First-principles data

Ba2GeAsP (P21/m) by r2SCAN+rVV10 -> mean atoms-in-molecules (AIM) charge on Ba 1.30 e, mean atoms-in-molecules (AIM) charge on Ge -0.13 e, mean atoms-in-molecules (AIM) charge on As -1.33 e, mean atoms-in-molecules (AIM) charge on P -1.15 e
Ta₃Nb₄Rh (P4/mmm, no. 123) by r2SCAN -> theoretical band gap in the presence of spin-orbit coupling 0.00 eV
Na₃Sr₂EuBiSb₂ (Amm2, no. 38) by r2SCAN+rVV10 -> band center ε_6p − E_VBM of occupied Bi states -2.03 eV, 5s orbital population per Sb atom (occupied states) 1.7, band center ε_5s − E_VBM of occupied Sb states -8.96 eV, 5p orbital population per Sb atom (occupied states) 4.6, band center ε_5p − E_VBM of occupied Sb states -2.07 eV
AlAmTaO5 (C2/c) by r2SCAN -> electron effective mass at 10° from the c axis 0.52 m_e, me* along b 3.1 m_e, conduction-band effective mass 10° off the bc-plane normal 3.2 m_e
MnIrZnGa (F-43m) by r2SCAN -> E_f -0.36 eV/atom
SrMnAsF (P4/nmm, no. 129) by r2SCAN -> formation energy relative to the convex hull 0.0 meV atom⁻¹, atomization energy per atom 4.42 eV/atom, mass density 5.06 g cm⁻³
Mn₃Cr₂O₈ (C2/m, no. 12) by r2SCAN+U shifted to the HSE06 gap -> refractive index at 20° from [001] at a wavelength of 589 nm 2.26, index of refraction at 25° to the a-axis for a wavelength of 589 nm 2.51, principal refractive index at 589 nm approximately along b* 2.62
CsCeHgTe₃ (Cmcm, no. 63) by r2SCAN+rVV10 -> average volume per atom 38.4 Å³/atom
AcFePH (P4/nmm, no. 129) by r2SCAN -> density of states at the Fermi level with spin-orbit coupling 0.10 per eV per atom
Ba₂Pt₄GaSb₃ (P-4m2, no. 115) by r2SCAN -> bare plasma frequency ωpl 4.18 eV, Fermi velocity vF (rms) 5.35 ×10⁵ m/s, product of electrical resistivity ρ and carrier mean free path λ 16.5 ×10⁻¹⁶ Ω m², smallest intraband plasma frequency 3.22 eV, largest principal value of ωp 4.59 eV, electrical resistivity times electron mean free path (ρ·λ) for transport along the best axis 13.1 ×10⁻¹⁶ Ω m²
magnesium chromate (MgCrO₄) (C2/m, no. 12) by r2SCAN -> C11 163 GPa, C12 78.6 GPa, C13 52.5 GPa, C22 148 GPa, C23 47.5 GPa, C33 196 GPa
Sc4C2SbTe (P-6m2) by r2SCAN -> C11 186 GPa, C12 60.8 GPa, C13 68.1 GPa, C33 192 GPa, C44 64.7 GPa
Ba₂Sr₂Pd₃ (C2/m, no. 12) by r2SCAN -> bare plasma frequency ωpl 2.14 eV, Fermi velocity vF (rms) 4.15 ×10⁵ m/s, product of electrical resistivity ρ and carrier mean free path λ 47.6 ×10⁻¹⁶ Ω m², smallest intraband plasma frequency 2.07 eV, largest principal value of ωp 2.26 eV, electrical resistivity times electron mean free path (ρ·λ) for transport along the best axis 40.6 ×10⁻¹⁶ Ω m²
La2Ge3 (P-1) by r2SCAN -> average volume per atom 25.2 Å³/atom
CaIrN (P42/mmc) by r2SCAN -> Im ε_inter at ħω = 3 eV 12, Im ε_inter at ħω = 5 eV 4.0
Na₃I₂Cl (Immm, no. 71) by HSE06 -> theoretical lowest direct bandgap 4.67 eV, theoretical band gap in the presence of spin-orbit coupling 4.45 eV, theoretical direct gap Eg,dir with spin-orbit coupling included 4.45 eV
Lu2Te5O13 (P-1) by r2SCAN+rVV10 shifted to the HSE06 gap -> direct absorption onset at α = 1 μm⁻¹ 4.32 eV, theoretical E_onset − Eg 0.16 eV, direct absorption onset at α = 10 μm⁻¹ 4.50 eV, absorption coefficient at 589 nm from direct transitions 0.00 per μm, ideal solar cell efficiency η (thickness L = 0.5 μm, direct absorption) 0.0 %
Rb₂TeBr₂Cl₄ (I4/m, no. 87) by r2SCAN+rVV10 shifted to the HSE06 gap -> real part of the refractive index at 589 nm with the electric field perpendicular to c 2.11, nc(589 nm) 2.35
SbAsTe3 (Pnma) by r2SCAN with spin–orbit coupling -> spin splitting ΔEVB 0.00 meV, valence-band spin-splitting coefficient α 0.00 eV Å, conduction-band spin splitting Δc 0.00 meV, conduction band spin splitting parameter αc 0.00 eV Å
Pb₂Ni(PO₄)₂ (P2₁/c, no. 14) by r2SCAN+U -> Ni-site Vzz -2.81 ×10²¹ V/m², quadrupole asymmetry parameter for nickel 0.29, magnitude of CQ(Ni) 11.0 MHz, highest zero-field quadrupole resonance frequency of the Ni nuclei 5.59 MHz
Mn₂NbV₃O₁₂ (Pm, no. 6) by r2SCAN+U -> me* along b 2.6 m_e, electron mass 15° off the ab-plane normal 4.8 m_e, electron effective mass along a direction 15° from [100] 28 m_e
Hg₃Sb₂Br₂ (P-1, no. 2) by r2SCAN+rVV10 -> average QTAIM atomic volume of Hg 30.5 Å3, average QTAIM atomic volume of Sb 31.9 Å3, average QTAIM atomic volume of Br 37.2 Å3
Ba₂MnGaSe₅ (Cmc2₁, no. 36) by r2SCAN+rVV10 -> average QTAIM atomic volume of Ba 26.5 Å3, average QTAIM atomic volume of Mn 12.2 Å3, average QTAIM atomic volume of Ga 14.6 Å3, average QTAIM atomic volume of Se 33.4 Å3
rubidium indium molybdate (RbInMo₂O₈) (Pnma, no. 62) by r2SCAN -> me* along b 1.5 m_e, effective electron mass in the a direction 15 m_e, electron effective mass along c 30 m_e